First-principles data

Ni13IrO14 (No. 148) by r2SCAN+U → density 7.50 g/cm³, states at Fermi level 0.161 per eV per atom
Nb5B6 (No. 65), oxygen interstitial defect by r2SCAN meta-GGA → binding energy of one added O atom -0.02 eV, volume that one added O atom takes up 9.6 Å³